Simulation summary

Compound  Space group  Case  Theory  Phonon thermal conductivity [W/(m·K)]  kL (no isotope scattering) [W/(m·K)]  Polycrystalline lattice thermal conductivity (100 nm grain size) [W/(m·K)]  Phonon thermal diffusivity [mm²/s]  Heat capacity at constant volume (Cv) [MJ/(m³ K)]  Heat-capacity-weighted anharmonic phonon linewidth as a percentage of frequency
ZnInF6  R-3  at 300 K  DFT (r2SCAN)  4.2  4.2  3.3  1.5  2.76  4.9